Simulation summary

formula & space group & theory & result \\
\hline
LaPd$_6$Si$_4$ & P$\bar{6}$m2, No. 187 & r²SCAN & C$_{abs}$/V of a small sphere in water (400–700 nm) 18 μm²/μm³; C$_{abs}$/V of a small sphere in water (700–1350 nm) 6.4 μm²/μm³ \\
LaGa & P2$_1$2$_1$2$_1$, No. 19 & r²SCAN & La 5d projected DOS at the Fermi level (states/eV per La atom) 0.81; La 4f projected DOS at the Fermi level (states/eV per La atom) 0.075; Ga 4s projected DOS at the Fermi level (states/eV per Ga atom) 0.022; Ga 4p projected DOS at the Fermi level (states/eV per Ga atom) 0.25 \\
Rh$_5$Pt$_7$ & P$\bar{1}$, No. 2 & r²SCAN & magnitude of the spin contribution to the rhodium magnetic moment in the presence of SOC 0.68 μ_B; magnitude of the spin contribution to the platinum magnetic moment in the presence of SOC 0.26 μ_B; total spin magnetic moment with spin-orbit coupling 5.07 μB per formula unit \\
YbMn$_2$As$_2$ & P$\bar{3}$m1, No. 164 & r²SCAN & electronic DOS at the Fermi energy 0.16 per eV per atom \\
Na3NdY2S6 & C2/m & r2SCAN shifted to the HSE06 gap & refractive index in the long-wavelength limit 2.21; high-frequency dielectric constant 4.89; refractive index n (λ = 589 nm) 2.32; long-wavelength Δn 0.112; Δn at 589 nm 0.137; V-number 15 \\
Mg$_2$Ni$_3$In & P6$_3$/mmc, No. 194 & r²SCAN & average QTAIM charge of Mg 1.57 e; average QTAIM charge of Ni -0.94 e; average QTAIM charge of In -0.31 e \\
Pd$_2$AgGa$_8$ & C2/m, No. 12 & r²SCAN & imaginary part of the interband dielectric function at 0.5 eV 93; imaginary part of the interband dielectric function at 0.75 eV 82; imaginary part of the interband dielectric function at 1 eV 65; imaginary part of the interband dielectric function at 1.25 eV 52; imaginary part of the interband dielectric function at 1.5 eV 42; imaginary part of the interband dielectric function at 2 eV 30 \\
LaAuOSe & P4bm & r²SCAN & E$_f$ -2.1 eV atom⁻¹ \\
V$_3$Fe$_2$Ga$_2$ & R$\bar{3}$m, No. 166 & r²SCAN & mean Bader atomic volume of vanadium 11.3 Å3; mean Bader atomic volume of iron 13.7 Å3; mean Bader atomic volume of gallium 14.5 Å3 \\
Hf$_3$Pd$_4$Bi$_2$Sb$_2$ & I$\bar{4}$2m, No. 121 & HSE06 & calculated direct band gap 1.20 eV; calculated E$_g$^SOC 0.46 eV; calculated minimum direct band gap with spin-orbit coupling 1.15 eV \\
Mg$_2$SnSiN$_4$ & I$\bar{4}$2m, No. 121 & r²SCAN & splitting of the top two valence bands 0.67 eV \\
NbBO4 & I-4 & r2SCAN shifted to the HSE06 gap & threshold energy for direct absorption of 1 per micrometer 6.21 eV; calculated offset of the absorption onset above the band gap 0.14 eV; threshold energy for direct absorption of 10 per micrometer 6.23 eV; optical absorption coefficient for vertical transitions at a wavelength of 589 nm 0.00 per μm; ideal PCE at 0.5 μm absorber thickness (direct transitions only) 0.0 % \\